Computed values

crystal & symmetry & system & method & remark & result \\
\hline
Pd$_{3}$Co$_{3}$Fe$_{2}$(11$\bar{2}$0) slab & P3m1 & thickness t = 5.3 Å & EAM (force field) & - & surface energy 1.85 J/m2 \\
M-type TaLuO$_{4}$ & - & Zn substituting for Ta, 1 in every 4 substituted & MACE-MPA-0 (machine-learned potential) & - & substitution energy 11.15 eV \\
PtNi & - & (001) film, thickness ~8 Å, Ru replacing the outermost Ni atoms & DFT (PBEsol) & doubtful & density of states within about 0.2 eV of the Fermi level 1.821 states/eV per atom \\
MgCd3Hg3S7 & P1 & Cu substituting for Cd (site 1 of 3), 1 in 6 & DFT (PBEsol) & - & substitution energy 1.39 eV \\